{"formula": "monoclinic HfO2", "sg": "P21/c, monoclinic", "case": "Si–O complex (Si_Hf–O_i), charge +1, spin 1/2, about C1 symmetry, nucleus: O with 1 Si at 1.77 Å and 2 Hf at 2.08 to 2.18 Å, 2.28 Å from the atom with the most spin", "xc": "DD-PBE0 on HSE06 geometries", "¹⁷O A_iso [MHz]": -15.8, "oxygen-17 anisotropic hyperfine constant b, defined by A∥ = a + 2b [MHz]": -15.2, "C_Q(¹⁷O) [MHz]": -3.13, "Voronoi spin population of the atom [electrons]": 0.087}
{"formula": "B substituting for Si at the coincidence interface of tetragonal WSi2(110) with Ta-terminated WC-type TaN(0001)", "case": "one solute atom per 0.71 nm², matched at 4:9 surface cells, rotated by 0.2°, TaN strained by 3.1% and 2.3%", "xc": "r2SCAN meta-GGA", "remark": "this method missed its lab check; an idealized interface, with no sites tried inside the TaN; the host has moments that may be an artifact; the conductor would break within itself first", "change in ideal work of separation per segregant atom, Rice-Wang thermodynamic model, segregant on the WSi2 fracture surface (negative if embrittling) [eV]": 0.96, "solute-induced change in the work of separation per unit area, with the solute left on the WSi2 fracture surface [J/m²]": 0.22}